First-principles data

r²SCAN on HSE06 geometries run on hafnon (hafnium silicate), Y-vacancy pair (YHf–VO), charge 0, spin 1/2, about Cs symmetry, nucleus: Hf with 7 O at 2.06 to 2.24 Å, 3.14 Å from the atom with the most spin (remark: this charge is never the stable one) finished: Voronoi spin population of the atom = 0.038 electrons
HSE06 on r²SCAN geometries run on amorphous In-Ga-O with In:Ga = 2:1, O atom (of a hydroxyl; neighbours In at 2.10 Å (which has 6 O), In at 2.12 Å (6 O); H at 0.982 Å; 0.98 Å from the defect) at interstitial H (charge +1; as a hydroxyl; nearest metals In at 2.5 Å, In at 2.5 Å, In at 2.6 Å, In at 2.9 Å and Ga at 3.0 Å) (remark: such values missed their lab check; a learned potential made the glass; the sign means little, as η is near 1) finished: nuclear quadrupole coupling constant C_Q of ¹⁷O = -4.91 MHz, EFG tensor asymmetry = 0.90
LAK on r²SCAN geometries run on amorphous Ga-Zn-O with Ga:Zn = 1:1, Ga atom (bonded to 4 O; 3.35 Å from the defect) at an O vacancy holding two H (charge 0; as two H on metals; the missing O was bonded to 2 Ga and 1 Zn; nearest metals Ga at 1.8 Å, Zn at 2.0 Å, Zn at 3.0 Å, Zn at 3.1 Å and Ga at 3.2 Å) (remark: such values missed their lab check; a learned potential made the glass; includes a lasting rearrangement of the glass) finished: ⁷¹Ga C_Q = -18.2 MHz
harmonic transition-state theory on optB88-vdW//rev-vdW-DF2 run on N2H4* → 2 NH2* on F-precovered Rh(111) (11.9 F/nm²), surface cell area 1.01 nm² (remark: the same calculation in rev-vdW-DF2 missed its lab check on clean surfaces' barriers) finished: decadic logarithm of the forward rate coefficient in s⁻¹ at 200 °C = -8.6, decadic logarithm of the forward rate coefficient in s⁻¹ at 300 °C = -4.7, decadic logarithm of the forward rate coefficient in s⁻¹ at 400 °C = -2.0
optB88-vdW//rev-vdW-DF2 run on dissociation of one N(CH3)2 ligand from adsorbed Mo((CH3)3CN)2(N(CH3)2)2, giving Mo((CH3)3CN)2(N(CH3)2)* and N(CH3)2*, on Mo(321) at a NH precoverage of 9.0 nm⁻², periodic surface cell of 1.67 square nanometres (remark: the same calculation in rev-vdW-DF2 missed its lab check on clean surfaces' barriers; the layer rearranges into a higher form than its reference, and a lower one may exist; the search may have missed a lower arrangement of the layer) finished: change in transition-state energy from the clean surface, with both energies relative to the gas = 2.34 eV
r²SCAN+rVV10 run on antipolar Pbca-ZrO2 with 12.5% of the host cations replaced by gallium and 3.12% of the oxygen sites left vacant to compensate, 0% biaxial strain relative to the polar phase's (111) plane, lowest-energy orientation for this phase, one Zr28Ga4O62 SQS cell finished: unit-cell volume per cation site = 33.38 Å³, mean in-plane stress (tensile positive) = 2.7 GPa
harmonic transition-state theory on RPBE//rev-vdW-DF2 run on SiHCl3* → SiCl3* + H* on Br-precovered, Si-terminated Mo3Si(110) (7.4 Br/nm²), periodic surface cell of 1.35 square nanometres (remark: the layer rearranges into a higher form than its reference, and a lower one may exist; DFT didn't follow the whole path; may be too fast, as any rise to the separated fragments isn't counted; the reactant is unbound in this method, so this means little) finished: decadic logarithm of the forward rate coefficient in s⁻¹ at 200 °C = -14.5, decadic logarithm of the forward rate coefficient in s⁻¹ at 300 °C = -10.0, decadic logarithm of the forward rate coefficient in s⁻¹ at 400 °C = -6.8
HSE06 + one-dimensional multiphonon theory run on diamond-cubic Ge [Fd-3m], S on Ge's site next to interstitial F, net spin 1 μB at charge 0 and 0 μB at charge -1 (remark: one charge is never the lowest (negative U); it has rearranged away from the named sites; one vibration describes it poorly; such values missed their lab check badly, and real capture can be far faster) finished: electron capture cross section by direct multiphonon emission at 300 K for the defect in charge state 0 = 1.7e-15 cm², electron capture cross section by direct multiphonon emission at 150 K for the defect in charge state 0 = 2.2e-16 cm², electron capture cross section by direct multiphonon emission at 450 K for the defect in charge state 0 = 2.8e-15 cm², direct multiphonon electron capture coefficient at 300 K for the defect in charge state 0 = 4.2e-08 cm³/s, apparent activation energy for thermally activated electron capture, from σn(T) near 300 K, capture at charge 0 = 0.05 eV
PBEsol ΔSCF on HSE06 geometries run on amorphous Al2O3 on amorphous In3GaZn2O8, In atom (bonded to 4 O at 2.14 to 2.44 Å and 1 Ga at 2.71 Å; 1.9 Å from the defect's centre; 0.3 Å into the amorphous In3GaZn2O8 from the interface) at an O vacancy (charge 0; 1.1 Å into the amorphous In3GaZn2O8 from the interface) in a stack (remark: atoms' shifts narrowly missed their lab check; one small model of the interface; includes a wider rearrangement of the stack; atoms move off their sites) finished: In 3d CLS vs. mean BE inside defect-free a-In3GaZn2O8 = -0.13 eV, In 3d core-level shift in the initial-state approximation, relative to the average for atoms inside the amorphous In3GaZn2O8 in the absence of the defect = 0.20 eV, final-state contribution to the In 3d core-level shift relative to the mean line inside defect-free amorphous In3GaZn2O8 = -0.33 eV
optB88-vdW on rev-vdW-DF2 geometries run on clean Au(111) single-crystal surface, ordered monolayer of the carboxylic acid C13H10O2 (R-COOH → RCOO* + ½ H2, R = biphenyl-4-yl) (remark: not checked against measurements; without the herringbone reconstruction; a small difference, which magnifies errors) finished: energy change per molecule added on taking the packing density from 3.43 to 3.92 per nm² (negative if energy is released) = -0.6 eV, energy change per molecule added on taking the packing density from 3.92 to 4.58 per nm² (negative if energy is released) = -1.8 eV
rev-vdW-DF2 run on alpha-cristobalite SiO2 (101) surface carrying 4.9 × 10¹⁴ single silanols/cm², band of the Si-O stretch of OH bonded to Si (mixed with the bend of OH bonded to Si; motion of the slab's own bonds; 5 modes per cell) at the reacting site before the step O-SiMe3* + MoO2Cl2 → O-MoO2Cl* + SiMe3Cl (earlier: SiMe3(NMe2) binds at O-H and loses NMe2 as HNMe2), slab model with a cell area of 1.6 nm² (remark: such values missed their lab check in r2SCAN+rVV10) finished: ω_harm (intensity-weighted mean) = 895 cm⁻¹
HSE06 on r²SCAN geometries run on amorphous In-Zn oxide (In:Zn = 1:1), In atom (bonded to 5 O; 3.54 Å from the defect) at interstitial H (charge -1; as H on metal; nearest metals In at 1.9 Å, Zn at 2.0 Å, In at 2.2 Å, In at 3.0 Å and In at 3.4 Å) (remark: such values missed their lab check, which had only other elements; a learned potential made the glass; usually not the lowest form at this charge; includes a lasting rearrangement of the glass) finished: ¹¹⁵In nuclear quadrupole coupling constant (C_Q) = -322 MHz
LAK on r²SCAN geometries run on amorphous In-Ga-O with In:Ga = 1:5, O atom (of a hydroxyl; neighbours Ga at 1.85 Å (which has 4 O), In at 2.12 Å (6 O); H at 1.019 Å; 1.02 Å from the defect) at interstitial H (charge +1; as a hydroxyl; nearest metals Ga at 2.4 Å, Ga at 2.5 Å, In at 2.5 Å, Ga at 2.7 Å and Ga at 3.3 Å) (remark: such values missed their lab check; a learned potential made the glass) finished: nuclear quadrupole coupling constant C_Q of ¹⁷O = 6.10 MHz, EFG tensor asymmetry = 0.37
PBEsol on r²SCAN+rVV10 geometries run on (0001)-oriented wurtzite Al0.67Sc0.33N between short-circuited titanium-terminated TiN(111) electrodes, 8 cation planes thick, ordered alloy with zigzag chains of the rarer cation, rock-salt TiN strained to fit the film, single domain, with 1/3 F added for each outermost cation at its top interface, polarized toward the top interface (remark: the same calculation in HSE06 missed its lab check; the electrode is strained by up to 5.6%) finished: electron SBH at the interface on the tail side of the polarization vector = 0.42 eV, n-type SBH (polarization into the interface) = 1.01 eV, hole Schottky barrier height with polarization pointing away from the interface = 2.40 eV, Schottky barrier for holes ΦBp (P toward the contact) = 1.81 eV
r²SCAN+rVV10 run on fluorinated β-phase Ga2O3(010) with 11.6 F per square nanometre, ligand transfer F* + SiF3Cl → Cl* + SiF4, which hands Cl to a top Ga atom (originally bonded to 3 F and 2 O), in-plane supercell area: 1.37 nm2 (remark: the surface is metastable, as it has a lower form) finished: Bader charge of the reacting Ga at the TS = 2.06 e, Bader charge of the reacting F at the TS = -0.85 e, Bader charge of the reacting Si at the TS = 3.35 e, Bader charge of the reacting Cl at the TS = -0.62 e
r²SCAN run on Lu-doped polar orthorhombic HfO2 (Pca2₁) with Lu on 6.25% of cation sites and charge-compensating vacancies on 1.56% of O sites, (111) film, -2% biaxial strain, Hf30Lu2O63 SQS cell, homogeneous polarization switching with polar and spacer layers interchanged (remark: the same calculation in r2SCAN+rVV10 missed its lab check; real films switch at far lower fields) finished: intrinsic coercive field from the maximum slope of the switching path, forward = 12.5 MV/cm, homogeneous-switching coercive field from the path's steepest slope, backward = 11.1 MV/cm